DFT results

Nb2CP MAX phase, Br substituting for P, 1 of 8 replaced
functional: r2SCAN meta-GGA
density of states within about 0.4 eV of the Fermi level: 0.364 states/eV per atom

GeSb2Se4 (R3m)
functional: rev-vdW-DF2
calculated band gap: 0.25 eV

AgInCuSn (Pmn21)
functional: DFT (PBEsol)
lattice constant a: 4.105 Å
lattice constant b: 5.341 Å
lattice constant c: 7.225 Å
density: 8.490 g/cm³
mean distance to the nearest neighbour: 2.694 Å
shortest distance between two atoms: 2.671 Å

SnSb2Te4 (R-3m), 2D slab, 1 monolayer
functional: r2SCAN+rVV10
calculated smallest direct gap: 0.858 eV

Ga2AlAs3(11-20) slab (P3m1), 8.1 Å slab
functional: PBE+D4
calculated band gap: 1.14 eV

ZrO2, (100)-cut slab, about 9 Å thick, with tin in place of the outermost zirconium
functional: DFT (PBE)
ionization energy: 5.62 eV

Na2ZnSnO4 (C2/m)
functional: SevenNet-0 (machine-learned potential)
remark: without LO-TO splitting
highest zone-center phonon: 525 cm⁻¹

CdBe4S3Se2 (Cm)
functional: DFT (PBEsol)
calculated widest gap near the Fermi level: 2.059 eV
calculated gap between filled and empty levels: 2.059 eV

Ta2NbVO10 (Pm)
functional: DFT (PBEsol)
hole mass (harmonic mean over directions): 2.376 m_e

MgZn2O3 (P3m1), Cu substituting for Zn (site 3 of 4), Cu doping level: 25%
functional: DFT (PBEsol)
remark: doubtful
net spin moment of the cell: 0.357 μB
largest spin moment on one atom: 0.204 μB

BiCuSeO(100) slab (P4/nmm), 9.7 Å slab
functional: r2SCAN meta-GGA
surface energy: 0.54 J/m²

Co3NiSi8 (I4/mmm), neutral C interstitial defect, 24-atom supercell, referenced to the pure elements
functional: r2SCAN meta-GGA
remark: doubtful: it includes the strain energy of another functional's geometry
formation energy: 3.53 eV

fluorite SrF2(110) slab, 8.0 Å slab
functional: PET-MAD-S 1.6 (machine-learned potential)
surface energy: 0.65 J/m²
measured: SrF2 (fluorite, Fm-3m): surface energy 0.26 J/m² (controlled cleavage)

MnZrO3 (R3c), Ga substituting for Mn, 1 of 8 replaced
functional: DFT (PBE)
net spin moment of the cell: 4.003 μB
largest spin moment on one atom: 4.341 μB

In2Al5AsSb6 (P1), neutral interstitial In, 28-atom supercell, referenced to the pure elements
functional: r2SCAN meta-GGA
remark: doubtful: it includes the strain energy of another functional's geometry
formation energy: 2.69 eV

Y3In2Al2GaN8 (Cm)
functional: DFT (PBEsol)
remark: doubtful: the cell and its end members may not have kept one structure
energy of mixing from Y3In2Al3N8 and Y3In2Ga3N8 in the Cm structure: 3.423 meV/atom

CaMgCo4O8 (Amm2)
functional: PW91
remark: doubtful
electron effective mass: 4.37 electron masses

PtCuAl4 (I422), Sn substituting for Al, 1 of 16 replaced
functional: r2SCAN meta-GGA
density of states within about 0.4 eV of the Fermi level: 0.334 states/eV per atom

InGaO3 (R32)
functional: SevenNet-0 (machine-learned potential)
formation energy: -1.68 eV per atom

Na3Cl2Br(110) slab (I4/mmm), 11.4 Å slab
functional: WC
calculated band gap: 4.68 eV

ordered PdTe0.5Se1.5(100) slab (P21), 6.1 Å slab
functional: DFT (PBE)
surface energy: 0.20 J/m²

Mg3Sb2 (C2/m), neutral Mg vacancy (6-fold site), 30-atom supercell at -2% equibiaxial strain parallel to (10-10), Mg-rich growth conditions
functional: DFT (PBEsol)
formation energy: 1.78 eV

ordered W0.25Mo0.75C(100) slab (Imm2), 4.3 Å slab
functional: DFT (PBEsol)
density of states within about 0.2 eV of the Fermi level: 0.693 states/eV per atom

ordered PtSe0.25S1.75 (P3m1)
functional: HSE06 hybrid DFT
calculated smallest direct gap: 1.495 eV